Calculations on a LiTl(100) contact on PdS<sub>2</sub>(001) with r²SCAN+rVV10 with HSE06 band edges (remark: this method failed a lab check: a barrier's change between two metals on one substrate) yield an n-SBH of 0.23 eV and a p-SBH of 0.68 eV.
With r²SCAN+rVV10, we obtain for a Rh(001)/V-terminated V<sub>3</sub>Si(001) stack (remark: this method failed its lab check) an ideal work of separation (W<sub>sep</sub>) of 5.99 J/m^2, an effective work of adhesion min(W<sub>sep</sub>, 2γ_metal) of 5.99 J/m^2 and a wetting angle of 19 degrees.
Calculations on RhSi in contact with Si(110), with Se segregation with DFT-r2SCAN yield a specific interface energy γ<sub>i</sub> of 1.01 J/m^2.
Calculations on ZnGeAs<sub>2</sub>(110) covered by MgGeAs<sub>2</sub>(110) with r²SCAN+rVV10 yield a separation work of 1.62 J/m^2, a minimum atom–atom separation across the interface of 2.42 Å and an interface dipole potential step of -0.27 eV.
Calculations on R-3m PtTe(0001) on C2/m AlNbO4(001) with r²SCAN+rVV10 yield a closest atomic contact across the interface of 3.20 Å and an interface dipole barrier of -0.24 eV.
Calculations on a GaAs/In<sub>0.125</sub>Al<sub>0.1875</sub>Ga<sub>0.6875</sub>As<sub>0.125</sub>P<sub>0.375</sub>Sb<sub>0.5</sub> heterostructure (substrate: GaAs(001)) with HSE06 + SOC yield a conduction band offset of In<sub>0.125</sub>Al<sub>0.1875</sub>Ga<sub>0.6875</sub>As<sub>0.125</sub>P<sub>0.375</sub>Sb<sub>0.5</sub> with respect to GaAs of 0.259 eV, a valence band offset of GaAs with respect to In<sub>0.125</sub>Al<sub>0.1875</sub>Ga<sub>0.6875</sub>As<sub>0.125</sub>P<sub>0.375</sub>Sb<sub>0.5</sub> of -0.432 eV, a computed band gap E<sub>g</sub> of GaAs of 1.304 eV and a computed band gap E<sub>g</sub> of In<sub>0.125</sub>Al<sub>0.1875</sub>Ga<sub>0.6875</sub>As<sub>0.125</sub>P<sub>0.375</sub>Sb<sub>0.5</sub> of 1.132 eV.
Calculations on AlN(11-20) covered by Ta<sub>2</sub>N(10-10) with r²SCAN+rVV10 (remark: this method failed a lab check: work of separation) yield a separation work of 3.77 J/m^2.
Calculations on a CuPd(110)/rutile-type GeO<sub>2</sub>(100) stack with r²SCAN+rVV10 with HSE06 band edges yield an n-SBH of -0.19 eV.
With r²SCAN+rVV10, we obtain for CaO<sub>2</sub>(001) covered by VIr<sub>3</sub>(100) a closest atomic contact across the interface of 1.71 Å and an interface dipole barrier of 0.13 eV.
With r²SCAN+rVV10, we obtain for Si<sub>2</sub>N<sub>2</sub>O(010) covered by ZrB<sub>2</sub>(10-11) a closest atomic contact across the interface of 1.57 Å and an interface dipole barrier of -0.50 eV.
With DFT-HSE06, we obtain for H in an interfacial interstitial site of the Ge-on-Si(111) heterostructure (areal density 1.95 × 10¹⁴ cm⁻²) an interstitial energy in the silicon interior with respect to the main interface site of 0.04 eV, an E<sub>rel</sub> of the interface interstitial vs. the main interface site of -0.01 eV and an interstitial energy in the germanium interior with respect to the main interface site of 0.04 eV.
With r²SCAN+rVV10, we obtain for F-43m AlSb(110) on R-3m RbHoS2(10-14) a separation work of 0.50 J/m^2, a closest atomic contact across the interface of 2.36 Å and an interface dipole barrier of 1.53 eV.
Calculations on rhombohedral LaAlO<sub>3</sub>(10-14)/GaP(110) with r²SCAN+rVV10 with HSE06 band edges yield a valence band offset of LaAlO<sub>3</sub> with respect to GaP of -3.46 eV and a conduction band offset of LaAlO<sub>3</sub> with respect to GaP of -0.43 eV.
Calculations on V<sub>3</sub>Si in contact with Si(110), with N segregation with r²SCAN with HSE06 band edges (remark: this method failed its lab check) yield an n-SBH of 0.34 eV and a p-SBH of 0.78 eV.
Calculations on HfRh on diamond(110) with DFT-r2SCAN yield a specific interface energy γ<sub>i</sub> of 2.94 J/m^2.
Calculations on Cl as an interstitial at the interface of AlN on GaN(0001) (2.85×10¹⁴ per cm²) with DFT-HSE06 yield an energy of the interstitial configuration in the interior of the GaN layer, measured from the primary interface site of 0.21 eV, an E<sub>rel</sub> of the interface interstitial vs. the main interface site of 0.00 eV and an energy of the interstitial configuration in the interior of the AlN layer, measured from the primary interface site of 0.39 eV.